Relaxed structures from a DFT study of interstitial Cu at the 1/2⟨110⟩ 60° dislocation in Cu (Fm-3m)

They can include metastable forms and reference structures, such as a clean host or a free molecule. Learned potentials proposed many of the starting structures, and made any amorphous part.

The defect in the dipole's cell (Cu631), relaxed in PBEsol with the first 426 atoms held:
631
Lattice="38.3183 0 -0.6299 1.134 24.7042 0.6525 0 0 7.559" pbc="T T T"
Cu 37.302 9.267 -0.253
Cu 34.447 11.239 -0.177
Cu 31.819 0.883 -0.057
Cu 28.772 2.868 -0.083
Cu 25.798 4.902 -0.086
Cu 21.376 4.965 -0.121
Cu 16.905 5.121 -0.135
Cu 22.924 6.986 -0.073
Cu 27.272 6.958 -0.053
Cu 31.613 7.018 -0.056
Cu 18.603 7.118 -0.092
Cu 35.933 7.139 -0.117
Cu 33.022 9.123 -0.106
Cu 30.176 11.139 -0.064
Cu 31.607 13.244 -0.091
Cu 36.321 1.027 0.007
Cu 33.232 2.956 -0.027
Cu 37.722 3.107 0.033
Cu 30.205 4.933 -0.049
Cu 34.618 5.036 -0.019
Cu 24.434 9.028 -0.037
Cu 28.729 9.04 -0.048
Cu 20.152 9.137 -0.045
Cu 1.882 7.311 0.271
Cu 34.638 21.572 0.59
Cu 36.044 23.65 0.636
Cu 2.519 1.179 0.718
Cu 0.779 5.183 0.729
Cu 37.773 19.651 0.664
Cu 39.147 21.733 0.676
Cu 3.948 3.23 0.837
Cu 36.519 17.538 0.844
Cu 7.054 1.239 0.867
Cu 38.01 13.446 0.908
Cu 11.574 1.232 0.953
Cu 8.514 3.272 1.002
Cu 5.376 5.264 1.049
Cu 36.582 11.314 0.997
Cu 35.155 15.408 1.004
Cu 13.071 3.241 1.051
Cu 19.151 5.034 1.129
Cu 14.624 5.216 1.125
Cu 9.965 5.306 1.124
Cu 38.073 7.225 1.056
Cu 35.164 9.186 1.094
Cu 33.741 13.292 1.095
Cu 34.068 0.947 1.237
Cu 31.001 2.902 1.207
Cu 23.59 4.921 1.154
Cu 28.002 4.907 1.194
Cu 32.408 4.977 1.225
Cu 20.756 7.04 1.176
Cu 25.098 6.959 1.198
Cu 29.444 6.98 1.209
Cu 33.777 7.071 1.185
Cu 16.478 7.215 1.163
Cu 8.213 7.37 1.197
Cu 12.332 7.409 1.169
Cu 26.582 9.021 1.222
Cu 22.288 9.067 1.22
Cu 30.876 9.075 1.191
Cu 18.027 9.23 1.212
Cu 13.807 9.441 1.219
Cu 9.595 9.493 1.25
Cu 32.311 11.181 1.15
Cu 35.471 3.026 1.258
Cu 36.843 5.107 1.274
Cu 5.38 9.435 1.33
Cu 6.79 11.538 1.327
Cu 15.279 11.455 1.26
Cu 11.032 11.574 1.276
Cu 8.23 13.638 1.325
Cu 12.496 13.624 1.302
Cu 9.696 15.72 1.333
Cu 13.987 15.659 1.337
Cu 6.839 17.767 1.347
Cu 3.883 19.775 1.335
Cu 2.234 23.81 1.326
Cu 4.005 7.338 1.35
Cu 2.533 11.462 1.442
Cu 3.964 13.57 1.393
Cu 1.111 15.571 1.445
Cu 5.401 15.675 1.358
Cu 2.503 17.683 1.365
Cu 11.186 17.778 1.36
Cu 8.288 19.837 1.367
Cu 12.703 19.811 1.406
Cu 5.296 21.849 1.355
Cu 9.753 21.882 1.421
Cu 6.732 23.905 1.412
Cu 1.119 9.351 1.524
Cu 11.227 23.913 1.505
Cu 0.26 1.11 1.93
Cu 35.528 19.575 1.856
Cu 36.899 21.653 1.904
Cu 33.785 23.576 1.852
Cu 38.3 23.733 1.927
Cu 1.669 3.186 1.986
Cu 38.663 17.619 2.031
Cu 4.785 1.219 2.052
Cu 9.318 1.248 2.18
Cu 13.827 1.177 2.232
Cu 6.231 3.251 2.2
Cu 3.078 5.236 2.17
Cu 38.716 11.397 2.162
Cu 37.29 15.494 2.156
Cu 34.39 17.446 2.242
Cu 15.343 3.156 2.32
Cu 10.794 3.279 2.294
Cu 37.302 9.267 2.267
Cu 34.447 11.239 2.343
Cu 35.876 13.363 2.262
Cu 28.772 2.868 2.437
Cu 25.798 4.902 2.434
Cu 21.376 4.965 2.399
Cu 16.905 5.121 2.384
Cu 7.662 5.286 2.365
Cu 12.299 5.29 2.387
Cu 22.924 6.986 2.447
Cu 18.603 7.118 2.427
Cu 35.933 7.139 2.403
Cu 14.389 7.326 2.424
Cu 10.282 7.41 2.438
Cu 33.022 9.123 2.414
Cu 31.607 13.244 2.429
Cu 33.018 15.344 2.383
Cu 31.819 0.883 2.463
Cu 36.321 1.027 2.526
Cu 33.232 2.956 2.492
Cu 30.205 4.933 2.47
Cu 34.618 5.036 2.501
Cu 27.272 6.958 2.466
Cu 31.613 7.018 2.463
Cu 6.117 7.343 2.503
Cu 24.434 9.028 2.483
Cu 28.729 9.04 2.472
Cu 20.152 9.137 2.475
Cu 15.915 9.339 2.473
Cu 7.49 9.461 2.54
Cu 11.7 9.499 2.49
Cu 30.176 11.139 2.456
Cu 13.156 11.537 2.525
Cu 37.722 3.107 2.552
Cu 4.665 11.505 2.634
Cu 8.911 11.566 2.556
Cu 6.098 13.609 2.611
Cu 10.362 13.648 2.569
Cu 14.627 13.561 2.56
Cu 7.548 15.706 2.6
Cu 11.843 15.705 2.593
Cu 4.669 17.732 2.61
Cu 13.359 17.744 2.632
Cu 9.011 17.784 2.611
Cu 1.675 19.72 2.579
Cu 6.086 19.815 2.609
Cu 10.493 19.836 2.647
Cu 3.066 21.799 2.589
Cu 7.524 21.876 2.647
Cu 4.482 23.87 2.623
Cu 3.256 9.406 2.669
Cu 1.828 13.517 2.715
Cu 3.254 15.63 2.651
Cu 11.98 21.866 2.709
Cu 8.982 23.918 2.724
Cu 1.882 7.311 2.79
Cu 13.468 23.881 2.791
Cu 34.638 21.572 3.11
Cu 2.519 1.179 3.238
Cu 0.779 5.183 3.249
Cu 37.773 19.651 3.183
Cu 39.147 21.733 3.195
Cu 36.044 23.65 3.156
Cu 7.054 1.239 3.387
Cu 3.948 3.23 3.357
Cu 38.01 13.446 3.427
Cu 36.519 17.538 3.364
Cu 11.574 1.232 3.472
Cu 8.514 3.272 3.521
Cu 36.582 11.314 3.517
Cu 35.155 15.408 3.524
Cu 13.071 3.241 3.571
Cu 19.151 5.034 3.649
Cu 14.624 5.216 3.644
Cu 5.376 5.264 3.569
Cu 9.965 5.306 3.644
Cu 38.073 7.225 3.576
Cu 35.164 9.186 3.614
Cu 33.741 13.292 3.615
Cu 31.001 2.902 3.727
Cu 23.59 4.921 3.674
Cu 28.002 4.907 3.713
Cu 32.408 4.977 3.744
Cu 20.756 7.04 3.696
Cu 25.098 6.959 3.718
Cu 29.444 6.98 3.729
Cu 33.777 7.071 3.705
Cu 16.478 7.215 3.683
Cu 8.213 7.37 3.717
Cu 12.332 7.409 3.689
Cu 26.582 9.021 3.741
Cu 22.288 9.067 3.739
Cu 30.876 9.075 3.711
Cu 18.027 9.23 3.732
Cu 13.807 9.441 3.739
Cu 32.311 11.181 3.669
Cu 34.068 0.947 3.757
Cu 35.471 3.026 3.777
Cu 36.843 5.107 3.793
Cu 5.38 9.435 3.849
Cu 9.595 9.493 3.769
Cu 6.79 11.538 3.847
Cu 15.279 11.455 3.779
Cu 11.032 11.574 3.796
Cu 8.23 13.638 3.844
Cu 12.496 13.624 3.822
Cu 2.234 23.81 3.846
Cu 4.005 7.338 3.87
Cu 3.964 13.57 3.913
Cu 5.401 15.675 3.878
Cu 9.696 15.72 3.853
Cu 13.987 15.659 3.857
Cu 2.503 17.683 3.885
Cu 6.839 17.767 3.866
Cu 11.186 17.778 3.88
Cu 3.883 19.775 3.854
Cu 8.288 19.837 3.887
Cu 12.703 19.811 3.925
Cu 5.296 21.849 3.875
Cu 9.753 21.882 3.941
Cu 6.732 23.905 3.932
Cu 1.119 9.351 4.043
Cu 2.533 11.462 3.961
Cu 1.111 15.571 3.965
Cu 11.227 23.913 4.024
Cu 0.26 1.11 4.449
Cu 35.528 19.575 4.376
Cu 36.899 21.653 4.424
Cu 33.785 23.576 4.372
Cu 38.3 23.733 4.447
Cu 1.669 3.186 4.505
Cu 38.663 17.619 4.55
Cu 4.785 1.219 4.571
Cu 9.318 1.248 4.7
Cu 6.231 3.251 4.719
Cu 3.078 5.236 4.69
Cu 38.716 11.397 4.681
Cu 37.29 15.494 4.676
Cu 13.827 1.177 4.751
Cu 15.343 3.156 4.84
Cu 10.794 3.279 4.814
Cu 37.302 9.267 4.786
Cu 35.876 13.363 4.781
Cu 34.39 17.446 4.762
Cu 21.376 4.965 4.919
Cu 16.905 5.121 4.904
Cu 7.662 5.286 4.885
Cu 12.299 5.29 4.907
Cu 18.603 7.118 4.947
Cu 35.933 7.139 4.922
Cu 14.389 7.326 4.943
Cu 33.022 9.123 4.934
Cu 34.447 11.239 4.862
Cu 31.607 13.244 4.948
Cu 33.018 15.344 4.902
Cu 31.819 0.883 4.982
Cu 36.321 1.027 5.046
Cu 28.772 2.868 4.956
Cu 33.232 2.956 5.012
Cu 25.798 4.902 4.953
Cu 30.205 4.933 4.99
Cu 34.618 5.036 5.02
Cu 22.924 6.986 4.966
Cu 27.272 6.958 4.986
Cu 31.613 7.018 4.983
Cu 6.117 7.343 5.022
Cu 10.282 7.41 4.958
Cu 24.434 9.028 5.003
Cu 28.729 9.04 4.992
Cu 20.152 9.137 4.994
Cu 15.915 9.339 4.992
Cu 11.7 9.499 5.01
Cu 30.176 11.139 4.975
Cu 13.156 11.537 5.045
Cu 37.722 3.107 5.072
Cu 7.49 9.461 5.06
Cu 8.911 11.566 5.076
Cu 6.098 13.609 5.131
Cu 10.362 13.648 5.089
Cu 14.627 13.561 5.08
Cu 7.548 15.706 5.12
Cu 11.843 15.705 5.113
Cu 4.669 17.732 5.129
Cu 9.011 17.784 5.13
Cu 1.675 19.72 5.099
Cu 6.086 19.815 5.129
Cu 3.066 21.799 5.109
Cu 4.482 23.87 5.142
Cu 3.256 9.406 5.188
Cu 4.665 11.505 5.153
Cu 1.828 13.517 5.234
Cu 3.254 15.63 5.17
Cu 13.359 17.744 5.151
Cu 10.493 19.836 5.167
Cu 7.524 21.876 5.167
Cu 11.98 21.866 5.229
Cu 8.982 23.918 5.244
Cu 1.882 7.311 5.31
Cu 13.468 23.881 5.311
Cu 34.638 21.571 5.63
Cu 37.773 19.651 5.703
Cu 39.147 21.733 5.715
Cu 36.044 23.65 5.675
Cu 2.519 1.179 5.758
Cu 0.779 5.183 5.768
Cu 7.054 1.239 5.907
Cu 3.948 3.23 5.877
Cu 38.01 13.446 5.947
Cu 36.519 17.538 5.883
Cu 11.574 1.232 5.992
Cu 8.514 3.272 6.041
Cu 36.582 11.314 6.036
Cu 35.155 15.408 6.043
Cu 13.071 3.241 6.09
Cu 5.376 5.264 6.088
Cu 38.073 7.225 6.096
Cu 35.164 9.186 6.133
Cu 33.741 13.292 6.134
Cu 31.001 2.902 6.247
Cu 23.59 4.921 6.194
Cu 28.002 4.907 6.233
Cu 19.151 5.034 6.168
Cu 14.624 5.216 6.164
Cu 9.965 5.306 6.164
Cu 20.756 7.04 6.215
Cu 25.098 6.959 6.237
Cu 29.444 6.98 6.249
Cu 33.777 7.071 6.224
Cu 16.478 7.215 6.202
Cu 8.213 7.37 6.236
Cu 12.332 7.409 6.209
Cu 30.876 9.075 6.231
Cu 32.311 11.181 6.189
Cu 34.068 0.947 6.277
Cu 35.471 3.026 6.297
Cu 32.408 4.977 6.264
Cu 36.843 5.107 6.313
Cu 26.582 9.021 6.261
Cu 22.288 9.067 6.259
Cu 18.027 9.23 6.251
Cu 13.807 9.441 6.258
Cu 9.595 9.493 6.289
Cu 15.279 11.455 6.299
Cu 11.032 11.574 6.316
Cu 12.496 13.624 6.342
Cu 4.005 7.338 6.389
Cu 5.38 9.435 6.369
Cu 6.79 11.538 6.367
Cu 3.964 13.57 6.433
Cu 8.23 13.638 6.364
Cu 5.401 15.675 6.397
Cu 9.696 15.72 6.373
Cu 13.987 15.659 6.377
Cu 2.503 17.683 6.404
Cu 6.839 17.767 6.386
Cu 11.186 17.778 6.4
Cu 3.883 19.775 6.374
Cu 8.288 19.837 6.406
Cu 12.703 19.811 6.445
Cu 5.296 21.849 6.395
Cu 2.234 23.81 6.365
Cu 2.533 11.462 6.481
Cu 1.111 15.571 6.484
Cu 9.753 21.882 6.461
Cu 6.732 23.905 6.452
Cu 11.227 23.913 6.544
Cu 1.119 9.351 6.563
Cu 35.528 19.575 6.895
Cu 36.899 21.653 6.944
Cu 33.785 23.576 6.892
Cu 0.26 1.11 6.969
Cu 1.669 3.186 7.025
Cu 38.3 23.733 6.966
Cu 4.785 1.219 7.091
Cu 38.663 17.619 7.07
Cu 9.318 1.248 7.22
Cu 6.231 3.251 7.239
Cu 3.078 5.236 7.209
Cu 38.716 11.397 7.201
Cu 37.29 15.494 7.196
Cu 13.827 1.177 7.271
Cu 10.794 3.279 7.334
Cu 35.876 13.363 7.301
Cu 34.39 17.446 7.281
Cu 15.343 3.156 7.359
Cu 7.662 5.286 7.405
Cu 12.299 5.29 7.426
Cu 33.018 15.344 7.422
Cu 6.117 7.343 7.542
Cu 14.389 7.326 7.463
Cu 10.282 7.41 7.478
Cu 15.915 9.339 7.512
Cu 11.7 9.499 7.53
Cu 7.49 9.461 7.58
Cu 13.156 11.537 7.565
Cu 8.911 11.566 7.595
Cu 10.362 13.648 7.61
Cu 14.627 13.561 7.599
Cu 7.548 15.706 7.64
Cu 11.843 15.705 7.633
Cu 4.669 17.732 7.649
Cu 1.675 19.72 7.619
Cu 6.086 19.815 7.648
Cu 3.066 21.799 7.628
Cu 3.256 9.406 7.708
Cu 4.665 11.505 7.673
Cu 6.098 13.609 7.651
Cu 3.254 15.63 7.69
Cu 13.359 17.744 7.671
Cu 9.011 17.784 7.651
Cu 10.493 19.836 7.686
Cu 7.524 21.876 7.688
Cu 11.98 21.866 7.75
Cu 4.482 23.87 7.662
Cu 1.828 13.517 7.754
Cu 8.982 23.918 7.763
Cu 13.468 23.881 7.83
Cu 22.832 0.844 -0.189
Cu 18.332 1.009 -0.249
Cu 19.854 2.974 -0.17
Cu 27.316 0.816 -0.126
Cu 24.318 2.864 -0.129
Cu 25.911 11.091 -0.02
Cu 21.646 11.165 -0.007
Cu 23.118 13.198 0.02
Cu 27.36 13.179 -0.015
Cu 24.581 15.237 0.036
Cu 28.785 15.281 -0.01
Cu 30.182 17.386 0.005
Cu 26.014 17.333 0.057
Cu 24.064 19.449 0.163
Cu 28.714 19.446 0.165
Cu 19.127 19.616 0.241
Cu 25.504 21.467 0.324
Cu 20.868 21.623 0.279
Cu 22.448 23.569 0.372
Cu 33.308 19.513 0.458
Cu 30.094 21.474 0.466
Cu 26.989 23.474 0.46
Cu 31.518 23.528 0.553
Cu 20.585 0.912 1.042
Cu 16.079 1.101 0.991
Cu 25.066 0.803 1.098
Cu 22.09 2.903 1.108
Cu 17.604 3.065 1.074
Cu 32.302 17.374 1.125
Cu 29.56 0.839 1.169
Cu 26.542 2.851 1.154
Cu 23.777 11.109 1.248
Cu 28.043 11.104 1.221
Cu 29.482 13.197 1.21
Cu 30.902 15.288 1.19
Cu 19.521 11.25 1.254
Cu 25.241 13.167 1.264
Cu 20.995 13.274 1.288
Cu 16.755 13.468 1.298
Cu 22.466 15.298 1.314
Cu 26.679 15.263 1.282
Cu 18.245 15.488 1.335
Cu 23.958 17.301 1.339
Cu 28.076 17.385 1.328
Cu 26.363 19.414 1.309
Cu 19.776 17.517 1.373
Cu 15.495 17.677 1.381
Cu 21.454 19.533 1.431
Cu 31.116 19.467 1.524
Cu 17.015 19.697 1.455
Cu 23.17 21.493 1.532
Cu 18.629 21.7 1.515
Cu 14.197 21.831 1.474
Cu 20.19 23.662 1.6
Cu 15.703 23.828 1.553
Cu 27.793 21.411 1.682
Cu 24.717 23.463 1.673
Cu 32.395 21.532 1.789
Cu 29.236 23.486 1.762
Cu 22.826 0.834 2.324
Cu 18.331 1.008 2.274
Cu 19.853 2.974 2.35
Cu 27.305 0.812 2.391
Cu 24.316 2.86 2.388
Cu 25.91 11.09 2.498
Cu 21.646 11.164 2.511
Cu 17.4 11.35 2.516
Cu 23.116 13.195 2.537
Cu 27.361 13.172 2.5
Cu 28.794 15.259 2.496
Cu 30.228 17.337 2.493
Cu 18.875 13.366 2.553
Cu 24.576 15.238 2.565
Cu 20.354 15.386 2.588
Cu 16.118 15.576 2.597
Cu 21.865 17.403 2.618
Cu 25.99 17.365 2.619
Cu 17.636 17.597 2.638
Cu 23.6 19.379 2.594
Cu 29.017 19.433 2.593
Cu 19.221 19.612 2.696
Cu 14.865 19.767 2.689
Cu 20.894 21.594 2.777
Cu 16.41 21.772 2.755
Cu 17.942 23.751 2.836
Cu 25.472 21.328 2.855
Cu 22.458 23.532 2.893
Cu 33.29 19.517 2.991
Cu 30.146 21.524 2.981
Cu 26.955 23.454 2.969
Cu 31.537 23.548 3.07
Cu 16.078 1.101 3.512
Cu 25.064 0.811 3.615
Cu 20.583 0.908 3.556
Cu 22.089 2.902 3.626
Cu 17.603 3.066 3.594
Cu 27.009 19.421 3.629
Cu 29.575 0.855 3.689
Cu 26.541 2.854 3.672
Cu 28.042 11.103 3.742
Cu 29.481 13.196 3.732
Cu 30.899 15.291 3.72
Cu 32.296 17.39 3.658
Cu 23.776 11.108 3.767
Cu 19.519 11.245 3.773
Cu 25.242 13.16 3.783
Cu 20.992 13.262 3.807
Cu 16.753 13.464 3.817
Cu 26.69 15.241 3.788
Cu 22.458 15.277 3.837
Cu 28.157 17.317 3.809
Cu 18.235 15.478 3.854
Cu 23.905 17.3 3.891
Cu 19.742 17.491 3.894
Cu 15.499 17.677 3.897
Cu 21.344 19.487 3.919
Cu 17.043 19.693 3.953
Cu 18.647 21.686 4.024
Cu 14.195 21.832 3.995
Cu 31.048 19.482 4.088
Cu 23.204 21.42 4.077
Cu 20.197 23.645 4.116
Cu 15.702 23.828 4.075
Cu 27.878 21.537 4.204
Cu 24.705 23.474 4.175
Cu 32.392 21.532 4.311
Cu 29.28 23.535 4.281
Cu 24.992 19.407 4.466
Cu 22.827 0.843 4.842
Cu 18.331 1.008 4.79
Cu 27.324 0.831 4.915
Cu 24.317 2.864 4.909
Cu 19.853 2.974 4.868
Cu 25.91 11.089 5.019
Cu 21.645 11.162 5.032
Cu 17.398 11.347 5.036
Cu 27.361 13.171 5.023
Cu 28.792 15.264 5.03
Cu 30.206 17.377 5.038
Cu 23.118 13.193 5.059
Cu 18.872 13.357 5.073
Cu 24.586 15.231 5.076
Cu 20.344 15.365 5.109
Cu 16.114 15.573 5.117
Cu 26.065 17.316 5.081
Cu 21.809 17.362 5.159
Cu 17.622 17.587 5.162
Cu 28.821 19.459 5.238
Cu 19.178 19.596 5.206
Cu 14.874 19.765 5.203
Cu 20.913 21.571 5.295
Cu 16.418 21.767 5.271
Cu 25.531 21.52 5.407
Cu 22.456 23.545 5.399
Cu 17.946 23.745 5.353
Cu 23.078 19.396 5.508
Cu 33.272 19.516 5.509
Cu 30.128 21.516 5.499
Cu 26.998 23.515 5.497
Cu 31.537 23.542 5.593
Cu 16.079 1.101 6.03
Cu 25.075 0.821 6.142
Cu 20.584 0.915 6.074
Cu 22.091 2.903 6.147
Cu 17.603 3.066 6.113
Cu 29.571 0.846 6.211
Cu 26.545 2.857 6.195
Cu 30.898 15.301 6.24
Cu 32.287 17.394 6.18
Cu 23.777 11.108 6.288
Cu 28.043 11.105 6.262
Cu 19.52 11.247 6.294
Cu 25.242 13.161 6.304
Cu 29.481 13.201 6.254
Cu 20.996 13.269 6.329
Cu 16.753 13.463 6.337
Cu 26.687 15.248 6.316
Cu 28.104 17.37 6.349
Cu 22.472 15.292 6.357
Cu 18.235 15.476 6.377
Cu 23.981 17.326 6.363
Cu 19.727 17.487 6.431
Cu 15.495 17.675 6.419
Cu 26.501 19.436 6.386
Cu 17.033 19.69 6.475
Cu 18.649 21.68 6.541
Cu 14.197 21.83 6.513
Cu 21.138 19.524 6.604
Cu 31.002 19.478 6.601
Cu 23.166 21.524 6.629
Cu 20.195 23.654 6.626
Cu 15.704 23.826 6.593
Cu 27.824 21.488 6.7
Cu 24.714 23.513 6.71
Cu 32.378 21.52 6.833
Cu 29.266 23.507 6.804
Cu 17.4 11.351 7.556
Cu 18.878 13.369 7.594
Cu 20.364 15.395 7.628
Cu 16.117 15.574 7.638
Cu 21.9 17.446 7.65
Cu 17.621 17.591 7.689
Cu 14.871 19.765 7.723
Cu 16.416 21.767 7.79
Cu 17.945 23.748 7.869

The defect in the perfect supercell (Cu244), relaxed in PBEsol with the first 39 atoms held:
244
Lattice="19.6389 0 1.2598 10.9105 18.5157 1.2598 0 0 7.559" pbc="T T T"
Cu 6.546 6.172 1.26
Cu 8.001 8.229 1.26
Cu 7.274 4.115 2.52
Cu 8.728 6.172 2.52
Cu 5.819 8.229 2.52
Cu 10.183 8.229 2.52
Cu 16.002 10.287 2.52
Cu 20.366 10.287 2.52
Cu 17.457 12.344 2.52
Cu 18.912 14.401 2.52
Cu 6.546 6.172 3.78
Cu 8.001 8.229 3.78
Cu 18.184 10.287 3.78
Cu 22.548 10.287 3.78
Cu 19.639 12.344 3.78
Cu 7.274 4.115 5.039
Cu 8.728 6.172 5.039
Cu 5.819 8.229 5.039
Cu 10.183 8.229 5.039
Cu 16.002 10.287 5.039
Cu 20.366 10.287 5.039
Cu 17.457 12.344 5.039
Cu 18.912 14.401 5.039
Cu 6.546 6.172 6.299
Cu 8.001 8.229 6.299
Cu 18.184 10.287 6.299
Cu 22.548 10.287 6.299
Cu 19.639 12.344 6.299
Cu 7.274 4.115 7.559
Cu 8.728 6.172 7.559
Cu 5.819 8.229 7.559
Cu 10.183 8.229 7.559
Cu 16.002 10.287 7.559
Cu 20.366 10.287 7.559
Cu 17.457 12.344 7.559
Cu 18.912 14.401 7.559
Cu 18.184 10.287 8.819
Cu 22.548 10.287 8.819
Cu 19.639 12.344 8.819
Cu 0.242 0.074 0.149
Cu 2.296 -0.001 1.297
Cu 6.565 0.001 1.254
Cu 3.667 2.071 1.262
Cu 8.008 2.062 1.259
Cu 12.361 2.059 1.257
Cu 5.099 4.122 1.26
Cu 9.453 4.118 1.259
Cu 13.817 4.118 1.257
Cu 10.906 6.173 1.259
Cu 15.262 6.216 1.258
Cu 12.364 8.222 1.258
Cu 9.457 10.27 1.261
Cu 13.82 10.294 1.257
Cu 10.924 12.301 1.258
Cu 12.369 14.398 1.256
Cu 16.719 2.324 1.416
Cu 17.458 0.001 2.402
Cu 4.436 0.002 2.518
Cu 8.71 -0.001 2.517
Cu 1.47 2.047 2.52
Cu 5.84 2.065 2.52
Cu 10.176 2.062 2.517
Cu 14.518 2.078 2.542
Cu 18.927 2.081 2.525
Cu 2.915 4.117 2.52
Cu 11.629 4.12 2.515
Cu 20.376 4.129 2.526
Cu 4.366 6.175 2.52
Cu 13.085 6.179 2.516
Cu 17.458 6.206 2.523
Cu 21.826 6.179 2.521
Cu 18.916 8.239 2.521
Cu 23.276 8.23 2.52
Cu 14.537 8.256 2.516
Cu 7.27 10.277 2.521
Cu 11.648 10.26 2.516
Cu 24.726 10.279 2.52
Cu 8.727 12.312 2.523
Cu 13.101 12.337 2.515
Cu 21.816 12.337 2.52
Cu 26.172 12.322 2.52
Cu 27.607 14.341 2.517
Cu 14.556 14.396 2.514
Cu 23.259 14.38 2.52
Cu 11.669 16.437 2.54
Cu 24.684 16.403 2.517
Cu 16.01 16.454 2.516
Cu 20.348 16.453 2.521
Cu 21.78 18.513 2.519
Cu 12.973 0.001 2.561
Cu 15.96 4.23 2.56
Cu 10.224 14.29 2.557
Cu 29.107 16.203 2.672
Cu 25.934 18.436 2.676
Cu 2.301 -0.001 3.74
Cu 6.565 0.001 3.783
Cu 10.839 -0.001 3.782
Cu 15.285 0.004 3.782
Cu 16.728 2.047 3.782
Cu 3.667 2.071 3.777
Cu 8.008 2.061 3.78
Cu 12.334 2.078 3.781
Cu 5.099 4.122 3.779
Cu 9.454 4.117 3.78
Cu 13.79 4.139 3.781
Cu 18.168 4.125 3.779
Cu 10.907 6.172 3.78
Cu 15.25 6.244 3.781
Cu 19.638 6.178 3.779
Cu 12.365 8.223 3.78
Cu 21.095 8.232 3.78
Cu 16.729 8.25 3.78
Cu 9.456 10.266 3.779
Cu 13.82 10.294 3.78
Cu 10.936 12.272 3.779
Cu 15.278 12.344 3.78
Cu 23.999 12.337 3.782
Cu 12.396 14.377 3.78
Cu 16.731 14.399 3.78
Cu 21.087 14.394 3.78
Cu 25.449 14.387 3.786
Cu 13.852 16.438 3.78
Cu 22.518 16.446 3.783
Cu 26.897 16.435 3.786
Cu 18.177 16.455 3.78
Cu 0.251 0.08 4.885
Cu 4.405 0.003 5.041
Cu 8.71 -0.001 5.046
Cu 12.979 0.002 5.004
Cu 1.502 2.113 5.043
Cu 5.837 2.064 5.039
Cu 10.176 2.062 5.044
Cu 14.516 2.079 5.021
Cu 18.927 2.081 5.035
Cu 2.926 4.137 5.04
Cu 11.629 4.12 5.046
Cu 20.375 4.129 5.034
Cu 15.961 4.226 5.003
Cu 4.369 6.181 5.039
Cu 13.084 6.179 5.045
Cu 17.458 6.204 5.037
Cu 21.826 6.18 5.037
Cu 18.916 8.239 5.039
Cu 23.278 8.233 5.039
Cu 14.537 8.256 5.044
Cu 7.27 10.277 5.039
Cu 11.648 10.26 5.044
Cu 24.73 10.285 5.04
Cu 8.727 12.311 5.037
Cu 13.1 12.337 5.044
Cu 21.819 12.342 5.04
Cu 26.186 12.339 5.04
Cu 10.225 14.286 5.001
Cu 14.556 14.396 5.045
Cu 23.271 14.4 5.04
Cu 27.656 14.392 5.041
Cu 11.668 16.438 5.019
Cu 16.009 16.454 5.043
Cu 20.345 16.451 5.04
Cu 24.716 16.47 5.04
Cu 29.096 16.47 5.039
Cu 30.539 18.512 5.038
Cu 17.456 -0.001 5.159
Cu 16.718 2.313 6.149
Cu 2.26 0.02 6.299
Cu 6.556 0 6.301
Cu 3.671 2.075 6.3
Cu 8.007 2.061 6.301
Cu 12.36 2.059 6.305
Cu 5.102 4.124 6.3
Cu 9.453 4.118 6.301
Cu 13.817 4.119 6.305
Cu 18.217 4.175 6.303
Cu 10.906 6.173 6.301
Cu 15.261 6.215 6.302
Cu 19.653 6.194 6.3
Cu 12.365 8.222 6.302
Cu 16.729 8.247 6.299
Cu 21.099 8.237 6.299
Cu 9.456 10.269 6.299
Cu 13.821 10.294 6.302
Cu 10.924 12.3 6.302
Cu 15.279 12.343 6.3
Cu 23.999 12.338 6.298
Cu 12.368 14.398 6.303
Cu 16.733 14.398 6.3
Cu 21.087 14.395 6.299
Cu 25.448 14.388 6.294
Cu 22.519 16.446 6.298
Cu 26.897 16.436 6.296
Cu 13.825 16.458 6.303
Cu 18.177 16.454 6.301
Cu 29.105 16.192 7.405
Cu 25.943 18.442 7.412
Cu 4.403 0.003 7.558
Cu 8.719 0 7.558
Cu 16.603 0.607 7.573
Cu 14.563 2.045 7.562
Cu 18.859 1.983 7.56
Cu 1.5 2.109 7.557
Cu 5.837 2.064 7.559
Cu 10.182 2.062 7.56
Cu 2.925 4.136 7.559
Cu 11.636 4.117 7.56
Cu 20.37 4.12 7.559
Cu 15.993 4.196 7.56
Cu 4.369 6.18 7.559
Cu 13.087 6.172 7.56
Cu 17.461 6.21 7.559
Cu 21.827 6.182 7.559
Cu 14.54 8.248 7.559
Cu 18.916 8.243 7.559
Cu 23.277 8.231 7.559
Cu 7.269 10.273 7.559
Cu 11.646 10.268 7.559
Cu 24.725 10.279 7.559
Cu 8.724 12.306 7.56
Cu 13.098 12.345 7.559
Cu 21.816 12.337 7.559
Cu 26.171 12.32 7.56
Cu 10.193 14.32 7.56
Cu 27.604 14.337 7.564
Cu 14.55 14.4 7.559
Cu 23.261 14.381 7.56
Cu 24.686 16.407 7.563
Cu 11.622 16.472 7.558
Cu 16.004 16.454 7.559
Cu 20.349 16.452 7.559
Cu 21.782 18.513 7.562
Cu 18.221 4.179 8.816
Cu 19.654 6.196 8.819
Cu 16.729 8.247 8.819
Cu 21.1 8.238 8.819
Cu 15.279 12.343 8.818
Cu 23.997 12.335 8.819
Cu 16.732 14.398 8.818
Cu 21.083 14.392 8.819
Cu 25.454 14.396 8.82
Cu 22.514 16.441 8.819
Cu 13.825 16.457 8.814
Cu 18.178 16.455 8.818
Cu 26.966 16.533 8.82
Cu 29.222 17.909 8.807
Cu 23.926 18.497 8.821
